{"formula": "bare Si(100), with buckled dimers (p(2×2))", "case": "surface Si atom (bonded to 3 Si, and to S of the adsorbate; 0.4 Å below the adsorbate-free surface's top heavy atom) beside intact adsorbed COS, coverage 0.85 per nm²", "xc": "r²SCAN ΔSCF on r²SCAN+rVV10 geometries", "remark": "its lab check passed, but had no case like this; partly dissociated, with a bond stretched by over 18%", "core-level Si 2p3/2 binding energy (from the vacuum level of the adsorbate-free surface, calibrated to one measured line) [eV]": 104.45, "core-level Si 2p3/2 binding-energy shift (relative to the substrate's own line) [eV]": 0.21, "initial-state part of the Si 2p3/2 shift (relative to the substrate's own line) [eV]": 0.06, "final-state (screening) part of the Si 2p3/2 shift (relative to the substrate's own line) [eV]": 0.15}
{"formula": "hydroxylated α-cristobalite SiO2(101) (single silanols, 4.9 OH/nm²)", "case": "Si atom (in C2H7NSi; bonded to H and N, and to O of the surface) of the adsorbed product of the step O-SiH(NMe2)2* + H → O-SiH(NMe2)* + HNMe2 (earlier: SiH(NMe2)3 binds at O-H and loses NMe2 as HNMe2), surface coverage 0.61 nm⁻²", "xc": "HSE06 ΔSCF on r²SCAN+rVV10 geometries", "remark": "its lab check passed, but had no case like this; the product may have lower forms", "core-level Si 2p3/2 binding energy (from the vacuum level of the adsorbate-free surface, calibrated to one measured line) [eV]": 107.77, "core-level Si 2p3/2 binding-energy shift (relative to the substrate's own line) [eV]": -0.92}